| Crystal | Method | Ti-C distance in the transition state (breaking bond) [Å] | Magnitude of the transition state's imaginary frequency (rigid slab) [cm-1] | Net Bader charge on the adsorbate in the transition state [e] | Zero-point correction to the forward barrier [eV] |
|---|---|---|---|---|---|
| Ti(CH₃)(a) → Ti(a) + CH₃(a) on the Ti₅Si₃(0001) surface terminated by both Si and Ti | rev-vdW-DF2 | 2.93 | 105 | 0.28 | -0.03 |